Simulation summary

crystal	case	method	remark	¹⁰⁷Ag isotropic hyperfine parameter A_iso [MHz]	b(¹⁰⁷Ag) (A∥ = a + 2b) [MHz]
monoclinic HfO₂	silver incorporated on the hafnium sublattice, charge 0, spin 1/2, about C1 symmetry, nucleus: Ag with 4 O at 1.94 to 2.01 Å, part of the defect, 3.0 Å from the atom with the most spin	HSE06	transition-metal guests' couplings missed their lab check	2.48	-0.48
OZn	zinc vacancy complexed with silver incorporated on the zinc sublattice, charge 0, spin 1/2, about Cs symmetry, nucleus: Ag with 4 O at 1.89 to 2.29 Å, part of the defect, 4.58 Å from the atom with the most spin	DD-PBE0 on HSE06 geometries	transition-metal guests' couplings missed their lab check	-0.25	-0.03